DFT results

When F on Se's site in zinc-blende ZnSe (F-43m) (charge +1, F relaxed off the site, no free-carrier scattering) is calculated with PBEsol (partly with r²SCAN force constants) + T-matrix and Boltzmann transport (remark: the same calculation in r2SCAN missed its lab check on dopants that give free carriers; the defect's scattering is probably a little low; rough, as a distortion around the defect is nearly unstable), the defect concentration giving ΔκL/κL,0 = −10% at 300 K is 4e+18 per cm³ and the defect concentration giving ΔκL/κL,0 = −50% at 300 K is 7.8e+19 per cm³.